Computed values

Rh3Ga5 (space group P-1), r2SCAN structure, axes a < b < c by LAK + Boltzmann transport with a constant mean free path (remark: not checked against measurements) → transverse orbital magnetoresistance Δρ/ρ (averaged over three axes, with field times mean free path at 100 T nm) 2.4 %, transverse orbital magnetoresistance Δρ/ρ (averaged over three axes, with field times mean free path at 1000 T nm) 75 %, longitudinal orbital magnetoresistance Δρ/ρ (averaged over three axes, with field times mean free path at 100 T nm) 0.88 %, longitudinal orbital magnetoresistance Δρ/ρ (averaged over three axes, with field times mean free path at 1000 T nm) 17 %
TiP-type HfP (space group P63/mmc), r2SCAN structure by r2SCAN + spin-orbit coupling + Boltzmann transport with a constant mean free path (remark: not checked against measurements) → transverse orbital magnetoresistance Δρ/ρ (averaged over three axes, with field times mean free path at 100 T nm) 3.5 %, transverse orbital magnetoresistance Δρ/ρ (averaged over three axes, with field times mean free path at 1000 T nm) 110 %, longitudinal orbital magnetoresistance Δρ/ρ (averaged over three axes, with field times mean free path at 100 T nm) 1.6 %, longitudinal orbital magnetoresistance Δρ/ρ (averaged over three axes, with field times mean free path at 1000 T nm) 29 %
Laves phase RbBi2, after r2SCAN structural relaxation by HSE06 + Boltzmann transport with a constant mean free path (remark: not checked against measurements; without dispersion, so weakly bound layers or chains may lie too far apart) → transverse orbital magnetoresistance Δρ/ρ (averaged over three axes, with field times mean free path at 100 T nm) 3.6 %, transverse orbital magnetoresistance Δρ/ρ (averaged over three axes, with field times mean free path at 1000 T nm) 80 %, longitudinal orbital magnetoresistance Δρ/ρ (averaged over three axes, with field times mean free path at 100 T nm) 2.4 %, longitudinal orbital magnetoresistance Δρ/ρ (averaged over three axes, with field times mean free path at 1000 T nm) 46 %
D03 LaMg3, after r2SCAN structural relaxation by r2SCAN + Boltzmann transport with a constant mean free path (remark: not checked against measurements) → transverse orbital magnetoresistance Δρ/ρ (averaged over three axes, with field times mean free path at 100 T nm) 0.45 %, transverse orbital magnetoresistance Δρ/ρ (averaged over three axes, with field times mean free path at 1000 T nm) 22 %, longitudinal orbital magnetoresistance Δρ/ρ (averaged over three axes, with field times mean free path at 100 T nm) 0.50 %, longitudinal orbital magnetoresistance Δρ/ρ (averaged over three axes, with field times mean free path at 1000 T nm) 24 %